DFT results

formula, symmetry, theory, result
Cu16CdFe7Sn8Se32, I-42m, r²SCAN, bulk modulus K 63 GPa
Pd13B2(011) surface, P-1, r²SCAN, surface energy 1.7 J m-2
BaOsGa3(110) surface, Pm-3m, PBEsol, workfunction 3.9 eV
ZnInGaSe4, I-4, HSE06, calculated Eg (direct) 2.25 eV